DFT results

[LDA] Ti4N5 [I4/m], +3.6% shear strain between [110] and [001]: density of states within about 0.2 eV of the Fermi level = 0.237 states/eV per atom
[MS-B86bl] Pd6NiBi [P4/mmm], +1% uniaxial strain along [001]: density of states within about 0.2 eV of the Fermi level = 1.144 states/eV per atom, spin polarisation near the Fermi level = -34.94 %, largest spin moment on one atom = 1.137 μB
[MGGAC] rhombohedral Sc2SbS [R-3m]: density of states within about 0.2 eV of the Fermi level = 0.438 states/eV per atom, mean Fermi velocity = 4.970 10⁵ m/s
[PBEsol] orthorhombic Mo3NbW2Ag2 [Pmm2], pressurized to 3 GPa: density of states within about 0.2 eV of the Fermi level = 0.916 states/eV per atom
[LDA] trigonal Nb3Co2PtSi3 [P3m1]: density of states within about 0.2 eV of the Fermi level = 0.746 states/eV per atom, largest spin moment on one atom = 0.000 μB, spin polarisation near the Fermi level = 5.25 %
[M11-L] Cr3Si-type Mo3Si, -4.5% uniaxial deformation along [001] (remark: doubtful): density of states within about 0.2 eV of the Fermi level = 0.436 states/eV per atom
[LDA] V5Ru2Fe [I4/mmm], +2% uniaxial strain along [001], other dimensions held: density of states within about 0.2 eV of the Fermi level = 0.947 states/eV per atom
[PBEsol] cubic Sc3TiO [Pm-3m] (remark: not the ground state): density of states within about 0.2 eV of the Fermi level = 1.294 states/eV per atom, spin polarisation near the Fermi level = -8.86 %, shear modulus (Hill average) = 47.46 GPa, Young's modulus (Hill average) = 122.0 GPa, elastic constant C11 = 131.0 GPa, elastic constant C12 = 76.44 GPa
[BEEF-vdW] Ti2TeSe [P-6m2], on the lattice of Zr2TeSe: density of states within about 0.2 eV of the Fermi level = 0.779 states/eV per atom, mean Fermi velocity = 1.995 10⁵ m/s
[PBEsol] tetragonal TiPt8 [I4/mmm], -3% uniaxial deformation along [110]: density of states within about 0.2 eV of the Fermi level = 0.908 states/eV per atom, energy relative to the unstrained cell = 8.520 meV/atom, uniaxial stress, positive in tension = -5.898 GPa
[MS2] trigonal Li7Au2 [P-31m]: density of states within about 0.2 eV of the Fermi level = 0.331 states/eV per atom
[LDA] monoclinic PtPd2Zn6 [C2/m]: density of states within about 0.2 eV of the Fermi level = 0.254 states/eV per atom
[r²SCAN+SOC] tetragonal MoAg4 [I4/mmm], constrained to the MoPt4 lattice (remark: doubtful): density of states within about 0.2 eV of the Fermi level = 0.379 states/eV per atom
[rMS-RPBEl] hexagonal PuGe2 [P6/mmm] (remark: not the ground state): density of states within about 0.2 eV of the Fermi level = 2.394 states/eV per atom, mean Fermi velocity = 1.166 10⁵ m/s, spin polarisation near the Fermi level = 79.53 %, largest spin moment on one atom = 5.260 μB
[LAK] cubic Sc4GeTe3 [Pm-3m], (001) in-plane biaxial strain of +2%: density of states within about 0.2 eV of the Fermi level = 0.509 states/eV per atom, energy relative to the unstrained cell = 8.809 meV/atom, mean in-plane stress, positive in tension = 3.020 GPa
[HSE06] Y2Pb [P4/nmm]: density of states within about 0.2 eV of the Fermi level = 0.361 states/eV per atom, shear modulus (Hill average) = 39.31 GPa, Young's modulus (Hill average) = 96.06 GPa, elastic constant C11 = 91.35 GPa, elastic constant C12 = 41.24 GPa, elastic constant C13 = 29.34 GPa
[PBEsol] Mo4Ir [I4/m]: density of states within about 0.2 eV of the Fermi level = 1.108 states/eV per atom, shear modulus (Hill average) = 84.52 GPa, Young's modulus (Hill average) = 231.2 GPa, elastic constant C11 = 429.0 GPa, elastic constant C12 = 187.4 GPa, elastic constant C13 = 265.6 GPa
[rev-vdW-DF2] monoclinic VTiNbS6 [Cm], -1.5% uniaxial deformation along [010]: density of states within about 0.2 eV of the Fermi level = 0.565 states/eV per atom, spin polarisation near the Fermi level = 6.05 %, largest spin moment on one atom = 0.895 μB, energy relative to the unstrained cell = 2.083 meV/atom, uniaxial stress, positive in tension = -2.289 GPa
[LAK] tetragonal CoCuAl2 [I4/mmm]: density of states within about 0.2 eV of the Fermi level = 0.473 states/eV per atom
[OFR2] NbMnPd6 [P4/mmm], at 10 GPa: density of states within about 0.2 eV of the Fermi level = 0.332 states/eV per atom, spin polarisation near the Fermi level = 25.76 %, largest spin moment on one atom = 4.018 μB
[PBEsol+SOC] Heusler MnCo2Si: density of states within about 0.2 eV of the Fermi level = 0.301 states/eV per atom, largest spin moment on one atom = 2.944 μB, largest orbital moment on one atom, in size = 0.027 μB; vs experiment: ordered moment = 3.6 μB (L21, for Mn)
[vdW-DF] rhombohedral BaLiZnAl [R3m], constrained to the BaCuZnAl lattice: density of states within about 0.2 eV of the Fermi level = 0.540 states/eV per atom, mean Fermi velocity = 4.276 10⁵ m/s
[HSE06] hexagonal La2PtAs2 [P6_3/mmc]: density of states within about 0.2 eV of the Fermi level = 0.094 states/eV per atom
[PBEsol] orthorhombic TaTiNb5Pd [Immm], +2.4% uniaxial deformation along [100]: density of states within about 0.2 eV of the Fermi level = 1.280 states/eV per atom, energy relative to the unstrained cell = 4.086 meV/atom, uniaxial stress, positive in tension = 3.120 GPa
[r2SCAN] WC-type TaN: density of states within about 0.2 eV of the Fermi level = 0.029 states/eV per atom
[vdW-DF-C09] ZnTi2Te4 [C2/m]: density of states within about 0.2 eV of the Fermi level = 0.796 states/eV per atom
[rev-vdW-DF2] TiMoNi2Al4 [Pmm2]: density of states within about 0.2 eV of the Fermi level = 0.639 states/eV per atom
[MS-PBEl] tetragonal VNi2Al [P4/mmm]: density of states within about 0.2 eV of the Fermi level = 0.901 states/eV per atom, mean Fermi velocity = 3.219 10⁵ m/s
[LDA] tetragonal BaAlTe2F [P4/mmm], constrained to the BaScTe2F lattice: density of states within about 0.2 eV of the Fermi level = 0.247 states/eV per atom
[PBEsol] rhombohedral LaZrP2 [R-3m]: density of states within about 0.2 eV of the Fermi level = 0.402 states/eV per atom, mean Fermi velocity = 5.938 10⁵ m/s
[r2SCAN] WPtNi6 [P4/mmm]: density of states within about 0.2 eV of the Fermi level = 0.659 states/eV per atom
[HSE06] tetragonal FeMn5 [P4/mmm] (remark: doubtful: the cells may be in different spin or electronic states, so their differences needn't come from the stated change): density of states within about 0.2 eV of the Fermi level = 0.531 states/eV per atom, spin polarisation near the Fermi level = -22.39 %, largest spin moment on one atom = 3.301 μB